Calculated properties

According to RPBE on rescaled r2SCAN geometries, the W-W pair (W on Cu's site) in copper [Fm$\bar{3}$m] (periodic simulation cell of 108 sites) (remark: not checked against measurements; the interaction reaches far, so further shells and periodic images may matter; only an order of magnitude, with no vibrational entropy) has a base-10 logarithm of the mass-action constant for pair formation at 100 °C (dilute solution, concentrations per host atom) of 15.5 and a base-10 logarithm of the mass-action constant for pair formation at 400 °C (dilute solution, concentrations per host atom) of 9.0. According to RPBE on rescaled r2SCAN geometries, the Mn-O pair (Mn on Co's site and interstitial O) in cobalt metal [Fm$\bar{3}$m] (periodic simulation cell of 108 sites) (remark: not checked against measurements; the functionals find different magnetic states; only an order of magnitude, with no vibrational entropy) has a base-10 logarithm of the mass-action constant for pair formation at 100 °C (dilute solution, concentrations per host atom) of 3.8 and a base-10 logarithm of the mass-action constant for pair formation at 400 °C (dilute solution, concentrations per host atom) of 2.4. At the r2SCAN meta-GGA level, the Mn-H pair (Mn on Ru's site and interstitial H) in elemental ruthenium [P6$_{3}$/mmc] (periodic simulation cell of 96 sites) (remark: not checked against measurements; the functionals find different magnetic states; this functional magnetizes the host in some of these cells, perhaps spuriously; only an order of magnitude, with no vibrational entropy) shows a base-10 logarithm of the mass-action constant for pair formation at 100 °C (dilute solution, concentrations per host atom) of 2.1 and a base-10 logarithm of the mass-action constant for pair formation at 400 °C (dilute solution, concentrations per host atom) of 1.7. At the r2SCAN meta-GGA level, the Cu-O pair (Cu on Ir's site and O off-centre on a vacant Ir site) in iridium [Fm$\bar{3}$m] (periodic simulation cell of 108 sites) (remark: not checked against measurements; may include binding to the vacancy beside O; only an order of magnitude, with no vibrational entropy) shows a base-10 logarithm of the mass-action constant for pair formation at 100 °C (dilute solution, concentrations per host atom) of 3.6 and a base-10 logarithm of the mass-action constant for pair formation at 400 °C (dilute solution, concentrations per host atom) of 2.3.